DFT results

compound & symmetry & system & theory & remark & surface formation energy [J/m²] \\
\hline
cubic Au$_{16}$MoY$_{15}$ (111) surface & Fm$\bar{3}$m & - & r2SCAN & - & 1.05 \\
monoclinic Pt$_{2}$SrAs$_{2}$ (10$\bar{1}$) surface & P2$_{1}$/c & - & r2SCAN & - & 0.68 \\
orthorhombic Nd$_{3}$NSe$_{3}$ (101) surface & Pnma & - & r2SCAN+D4 & - & 0.61 \\
cubic AuSc$_{3}$N (210) surface & Pm$\bar{3}$m & - & r2SCAN & - & 1.64 \\
Ag2In2TeSe3 & C2 & (001) surface & r2SCAN+rVV10 & - & 0.43 \\
tetragonal GaInRh$_{2}$ (001) surface & P4/mmm & - & PBEsol & - & 1.59 \\
Sm₃InS₆ (131) & Cmc2₁, No. 36 & - & r2SCAN & - & 0.66 \\
hexagonal SnY$_{4}$N$_{3}$ (10$\bar{1}$2) surface & P6$_{3}$/mmc & - & r2SCAN+rVV10 & - & 1.66 \\
CuCdAlTe3 & I-42d & (106) surface & r2SCAN & - & 0.38 \\
LaY7V8O32 & I-4 & (001) surface & r2SCAN & - & 0.79 \\
orthorhombic SnZn$_{15}$Ba$_{8}$O$_{24}$ (110) surface & Fmm2 & - & r2SCAN & perhaps lowered by a distortion & 1.00 \\
hexagonal Hg$_{3}$Rh$_{2}$Sc$_{3}$ (20$\bar{2}$1) surface & P$\bar{6}$2m & - & r2SCAN & - & 1.19 \\